We ran the study of doping limits (r2SCAN, against HSE06's band edges) on LaLuSe2S in P21/m and found that its p-type pinning level E_pin − E_VBM is -0.38 eV, its n-type dopability limit below the conduction-band minimum (CBM) is -0.64 eV and its max(n-type doping limit below CBM, p-type doping limit above VBM) is -0.38 eV.
When chalcopyrite CdGeP2 in I-42d is calculated with the study of doping limits (r2SCAN+rVV10, against HSE06's band edges), the p-type pinning level E_pin − E_VBM is -0.10 eV and the n-type dopability limit below the conduction-band minimum (CBM) is 0.09 eV.
When cubic Na2S is calculated with the study of doping limits (r2SCAN, against HSE06's band edges), the p-type pinning level E_pin − E_VBM is 0.50 eV and the n-type dopability limit below the conduction-band minimum (CBM) is -0.65 eV.
When tetragonal strontium calcium beryllium arsenide (SrCaBe4As4) in P4/mmm is calculated with the study of doping limits (r2SCAN+rVV10, against HSE06's band edges), the p-type pinning level E_pin − E_VBM is -0.79 eV and the n-type dopability limit below the conduction-band minimum (CBM) is 0.39 eV.
We ran the study of doping limits (r2SCAN+rVV10, against HSE06's band edges) on trigonal copper scandium sulfide (CuScS2) in P3m1 and found that its p-type pinning level E_pin − E_VBM is -0.03 eV and its n-type dopability limit below the conduction-band minimum (CBM) is 0.86 eV.